Calculated properties

compound  space group  system  method  remark  substitution energy [eV]
HfSiO4  I41/amd  Na substituting for Hf, 1 in 6  TM  -  12.8
Cu3Au-type TaIr₃  -  Bi substitutional on Ta, 1 out of 8  LDA  doubtful: it includes the strain energy of another functional's geometry  4.4
TaNbMoAl9  Fmm2  Ge substituting for Al (next to 8 Al, 2 Nb and 2 Ta), 1 in 27  r²SCAN  -  1.0
MgSn₄Te₅  C2/m  In substitutional on Sn (site 2 of 2), 1 out of 12  r²SCAN  doubtful: it includes the strain energy of another functional's geometry  -0.1
TiRhCuAl  F4̄3m  Si substitutional on Al, 1 out of 8  HSE  doubtful: it includes the strain energy of another functional's geometry  0.1
Cu₂ZnSnS₄  I4̄  Na substitutional on Cu (site 2 of 2), 1 out of 8  PET-OMat-S (machine-learned potential)  -  -1.0
SbTaO₄  Pnna  Sn substitutional on Ta, 1 out of 8  r²SCAN  -  6.5
TiS  P6₃/mmc  Zr substitutional on Ti, 1 out of 18  r²SCAN+SOC  -  0.0
TaRh  Pmma  Ti substituting for Ta (site 1 of 2), 1 in 12  r²SCAN  -  -0.4
Ca₃Pd₄Al₄  I4̄2m  Zn substitutional on Pd, 1 out of 12  r²SCAN  -  1.2
Y₄SnBi₂  I4̄2d  In substitutional on Sn, 1 out of 4  r²SCAN  -  0.7
HfZrN₂  Pmmn  Na substitutional on Hf, 1 out of 8  PET-OMAD-S (machine-learned potential)  -  3.8